Computed values

1. orthorhombic InI(010) surface in Cmcm, no. 63: r2SCAN+rVV10 (remark: on (010), next to In) E$_{a}$(CH$_{4}$(g) dissociative adsorption, this run's XC functional) 3.82 eV, activation barrier E$_{a}$ for CH$_{4}$(ads) dissociation with the exchange-correlation functional employed 3.94 eV, energy of the CH$_{4}$ splitting transition state in the functional used for this attempt 3.82 eV, dissociative adsorption energy of CH$_{4}$ (adjacent fragments) with the functional used in this run 1.30 eV